Calculated properties

With binary-encounter-Bethe (BEB) theory on Hartree-Fock orbitals with an ωB97M-V threshold, we obtain for gaseous SnCl2(CO) (name: carbonyldichlorotin) (remark: not checked against measurements) a total ionisation cross section σ_ion for 70 eV electrons of 12.6 Å², a total ionisation cross section σ_ion for 100 eV electrons of 12.1 Å², a total ionisation cross section σ_ion for 200 eV electrons of 9.37 Å², a total ionisation cross section σ_ion for 500 eV electrons of 5.40 Å² and a total ionisation cross section σ_ion for 1000 eV electrons of 3.25 Å².

Calculations on gaseous Y(SH)3 (name: tris(sulfanyl)yttrium) with binary-encounter-Bethe (BEB) theory on Hartree-Fock orbitals with an ωB97M-V threshold (remark: not checked against measurements; Hartree-Fock's electronic state may differ from DFT's) yield a total ionisation cross section σ_ion for 70 eV electrons of 16.1 Å², a total ionisation cross section σ_ion for 100 eV electrons of 15.1 Å², a total ionisation cross section σ_ion for 200 eV electrons of 11.3 Å², a total ionisation cross section σ_ion for 500 eV electrons of 6.34 Å² and a total ionisation cross section σ_ion for 1000 eV electrons of 3.77 Å².

With binary-encounter-Bethe (BEB) theory on Hartree-Fock orbitals with an ωB97M-V threshold, we obtain for gaseous WF2Cl (name: chlorodifluorotungsten) (remark: not checked against measurements; Hartree-Fock's electronic state may differ from DFT's) a total ionisation cross section σ_ion for 70 eV electrons of 8.85 Å², a total ionisation cross section σ_ion for 100 eV electrons of 8.97 Å², a total ionisation cross section σ_ion for 200 eV electrons of 7.61 Å², a total ionisation cross section σ_ion for 500 eV electrons of 4.74 Å² and a total ionisation cross section σ_ion for 1000 eV electrons of 2.95 Å².

Calculations on gaseous AsMe (name: methylarsenic) with binary-encounter-Bethe (BEB) theory on Hartree-Fock orbitals with an ωB97M-V threshold (remark: not checked against measurements) yield a total ionisation cross section σ_ion for 70 eV electrons of 7.34 Å², a total ionisation cross section σ_ion for 100 eV electrons of 6.81 Å², a total ionisation cross section σ_ion for 200 eV electrons of 5.05 Å², a total ionisation cross section σ_ion for 500 eV electrons of 2.81 Å² and a total ionisation cross section σ_ion for 1000 eV electrons of 1.67 Å².

With binary-encounter-Bethe (BEB) theory on Hartree-Fock orbitals with an ωB97M-V threshold, we obtain for gaseous InMe2(NH2) (name: amidodimethylindium) (remark: not checked against measurements) a total ionisation cross section σ_ion for 70 eV electrons of 13.3 Å², a total ionisation cross section σ_ion for 100 eV electrons of 12.9 Å², a total ionisation cross section σ_ion for 200 eV electrons of 10.4 Å², a total ionisation cross section σ_ion for 500 eV electrons of 6.24 Å² and a total ionisation cross section σ_ion for 1000 eV electrons of 3.83 Å².

Calculations on gaseous YCl2(NEtMe) (name: dichloro(ethylmethylamido)yttrium) with binary-encounter-Bethe (BEB) theory on Hartree-Fock orbitals with an ωB97M-V threshold (remark: not checked against measurements; Hartree-Fock's electronic state may differ from DFT's) yield a total ionisation cross section σ_ion for 70 eV electrons of 20.4 Å², a total ionisation cross section σ_ion for 100 eV electrons of 19.8 Å², a total ionisation cross section σ_ion for 200 eV electrons of 15.6 Å², a total ionisation cross section σ_ion for 500 eV electrons of 9.09 Å² and a total ionisation cross section σ_ion for 1000 eV electrons of 5.49 Å².

Calculations on gaseous AlH(CF3) (name: hydrido(trifluoromethyl)aluminium) with binary-encounter-Bethe (BEB) theory on Hartree-Fock orbitals with an ωB97M-V threshold (remark: not checked against measurements) yield a total ionisation cross section σ_ion for 70 eV electrons of 7.24 Å², a total ionisation cross section σ_ion for 100 eV electrons of 7.41 Å², a total ionisation cross section σ_ion for 200 eV electrons of 6.40 Å², a total ionisation cross section σ_ion for 500 eV electrons of 4.06 Å² and a total ionisation cross section σ_ion for 1000 eV electrons of 2.55 Å².

With binary-encounter-Bethe (BEB) theory on Hartree-Fock orbitals with an ωB97M-V threshold, we obtain for gaseous RhCl(CO)3 (name: tricarbonylchlororhodium) (remark: not checked against measurements; Hartree-Fock's electronic state may differ from DFT's) a total ionisation cross section σ_ion for 70 eV electrons of 15.2 Å², a total ionisation cross section σ_ion for 100 eV electrons of 15.3 Å², a total ionisation cross section σ_ion for 200 eV electrons of 12.9 Å², a total ionisation cross section σ_ion for 500 eV electrons of 7.99 Å² and a total ionisation cross section σ_ion for 1000 eV electrons of 4.95 Å².

With binary-encounter-Bethe (BEB) theory on Hartree-Fock orbitals with an ωB97M-V threshold, we obtain for gaseous YMe2(OH) (name: hydroxodimethylyttrium) (remark: not checked against measurements; Hartree-Fock's electronic state may differ from DFT's) a total ionisation cross section σ_ion for 70 eV electrons of 13.0 Å², a total ionisation cross section σ_ion for 100 eV electrons of 12.6 Å², a total ionisation cross section σ_ion for 200 eV electrons of 9.94 Å², a total ionisation cross section σ_ion for 500 eV electrons of 5.83 Å² and a total ionisation cross section σ_ion for 1000 eV electrons of 3.53 Å².

With binary-encounter-Bethe (BEB) theory on Hartree-Fock orbitals with an ωB97M-V threshold, we obtain for gaseous AlMe2(SiCl3) (name: dimethyl(trichlorosilyl)aluminium) (remark: not checked against measurements) a total ionisation cross section σ_ion for 70 eV electrons of 20.6 Å², a total ionisation cross section σ_ion for 100 eV electrons of 19.7 Å², a total ionisation cross section σ_ion for 200 eV electrons of 15.1 Å², a total ionisation cross section σ_ion for 500 eV electrons of 8.59 Å² and a total ionisation cross section σ_ion for 1000 eV electrons of 5.14 Å².

With binary-encounter-Bethe (BEB) theory on Hartree-Fock orbitals with an ωB97M-V threshold, we obtain for gaseous WO2(NMe2) (name: (dimethylamido)dioxotungsten) (remark: not checked against measurements; Hartree-Fock's electronic state may differ from DFT's) a total ionisation cross section σ_ion for 70 eV electrons of 13.4 Å², a total ionisation cross section σ_ion for 100 eV electrons of 13.5 Å², a total ionisation cross section σ_ion for 200 eV electrons of 11.2 Å², a total ionisation cross section σ_ion for 500 eV electrons of 6.86 Å² and a total ionisation cross section σ_ion for 1000 eV electrons of 4.23 Å².

With binary-encounter-Bethe (BEB) theory on Hartree-Fock orbitals with an ωB97M-V threshold, we obtain for gaseous WOBr3 (name: tribromooxotungsten) (remark: not checked against measurements; Hartree-Fock's electronic state may differ from DFT's) a total ionisation cross section σ_ion for 70 eV electrons of 16.0 Å², a total ionisation cross section σ_ion for 100 eV electrons of 15.4 Å², a total ionisation cross section σ_ion for 200 eV electrons of 12.0 Å², a total ionisation cross section σ_ion for 500 eV electrons of 6.96 Å² and a total ionisation cross section σ_ion for 1000 eV electrons of 4.20 Å².

Calculations on gaseous WO(OH)2 (name: dihydroxooxotungsten) with binary-encounter-Bethe (BEB) theory on Hartree-Fock orbitals with an ωB97M-V threshold (remark: not checked against measurements; Hartree-Fock's electronic state may differ from DFT's) yield a total ionisation cross section σ_ion for 70 eV electrons of 9.14 Å², a total ionisation cross section σ_ion for 100 eV electrons of 9.24 Å², a total ionisation cross section σ_ion for 200 eV electrons of 7.83 Å², a total ionisation cross section σ_ion for 500 eV electrons of 4.86 Å² and a total ionisation cross section σ_ion for 1000 eV electrons of 3.01 Å².

With binary-encounter-Bethe (BEB) theory on Hartree-Fock orbitals with an ωB97M-V threshold, we obtain for gaseous SiF2(OSiH3) (name: difluoro(siloxo)silicon) (remark: not checked against measurements) a total ionisation cross section σ_ion for 70 eV electrons of 8.78 Å², a total ionisation cross section σ_ion for 100 eV electrons of 8.93 Å², a total ionisation cross section σ_ion for 200 eV electrons of 7.56 Å², a total ionisation cross section σ_ion for 500 eV electrons of 4.69 Å² and a total ionisation cross section σ_ion for 1000 eV electrons of 2.91 Å².

Calculations on gaseous Se(NHMe)2 (name: bis(methylamido)selenium) with binary-encounter-Bethe (BEB) theory on Hartree-Fock orbitals with an ωB97M-V threshold (remark: not checked against measurements) yield a total ionisation cross section σ_ion for 70 eV electrons of 14.1 Å², a total ionisation cross section σ_ion for 100 eV electrons of 13.7 Å², a total ionisation cross section σ_ion for 200 eV electrons of 10.8 Å², a total ionisation cross section σ_ion for 500 eV electrons of 6.27 Å² and a total ionisation cross section σ_ion for 1000 eV electrons of 3.79 Å².

Calculations on gaseous Mn(OH)(CO)3 (name: tricarbonyl(hydroxo)manganese) with binary-encounter-Bethe (BEB) theory on Hartree-Fock orbitals with an ωB97M-V threshold (remark: not checked against measurements; its ionization threshold is unsure; Hartree-Fock's electronic state may differ from DFT's) yield a total ionisation cross section σ_ion for 70 eV electrons of 11.6 Å², a total ionisation cross section σ_ion for 100 eV electrons of 12.2 Å², a total ionisation cross section σ_ion for 200 eV electrons of 11.0 Å², a total ionisation cross section σ_ion for 500 eV electrons of 7.12 Å² and a total ionisation cross section σ_ion for 1000 eV electrons of 4.50 Å².

With binary-encounter-Bethe (BEB) theory on Hartree-Fock orbitals with an ωB97M-V threshold, we obtain for gaseous SnCl3(NEtMe) (name: trichloro(ethylmethylamido)tin) (remark: not checked against measurements) a total ionisation cross section σ_ion for 70 eV electrons of 21.8 Å², a total ionisation cross section σ_ion for 100 eV electrons of 21.2 Å², a total ionisation cross section σ_ion for 200 eV electrons of 16.6 Å², a total ionisation cross section σ_ion for 500 eV electrons of 9.61 Å² and a total ionisation cross section σ_ion for 1000 eV electrons of 5.79 Å².

Calculations on gaseous GeF(OH)2 (name: fluorodihydroxogermanium) with binary-encounter-Bethe (BEB) theory on Hartree-Fock orbitals with an ωB97M-V threshold (remark: not checked against measurements) yield a total ionisation cross section σ_ion for 70 eV electrons of 6.72 Å², a total ionisation cross section σ_ion for 100 eV electrons of 6.95 Å², a total ionisation cross section σ_ion for 200 eV electrons of 6.03 Å², a total ionisation cross section σ_ion for 500 eV electrons of 3.80 Å² and a total ionisation cross section σ_ion for 1000 eV electrons of 2.37 Å².

Calculations on gaseous AsH2(OiPr) (name: isopropoxyarsine) with binary-encounter-Bethe (BEB) theory on Hartree-Fock orbitals with an ωB97M-V threshold (remark: not checked against measurements) yield a total ionisation cross section σ_ion for 70 eV electrons of 13.5 Å², a total ionisation cross section σ_ion for 100 eV electrons of 13.2 Å², a total ionisation cross section σ_ion for 200 eV electrons of 10.5 Å², a total ionisation cross section σ_ion for 500 eV electrons of 6.12 Å² and a total ionisation cross section σ_ion for 1000 eV electrons of 3.71 Å².

Calculations on gaseous GaCl(NMe3) (name: chloro(trimethylamine)gallium) with binary-encounter-Bethe (BEB) theory on Hartree-Fock orbitals with an ωB97M-V threshold (remark: not checked against measurements) yield a total ionisation cross section σ_ion for 70 eV electrons of 16.8 Å², a total ionisation cross section σ_ion for 100 eV electrons of 16.3 Å², a total ionisation cross section σ_ion for 200 eV electrons of 13.0 Å², a total ionisation cross section σ_ion for 500 eV electrons of 7.74 Å² and a total ionisation cross section σ_ion for 1000 eV electrons of 4.76 Å².